Compound, Space group, System, Functional, Result
SnPb2CGe2, "C2, No. 5", -, DFT (LDA), "near-Fermi-level density of states (DOS, window half-width ≈ 0.4 eV) 0.251 states/eV per atom"
CoFe, Cmme, "(010) surface, 8.1 Å film", DFT (PBE), average nearest-neighbor distance 2.410 Å; slab thickness d between the centres of the outermost atoms 6.087 Å; shortest nearest-neighbor distance 2.380 Å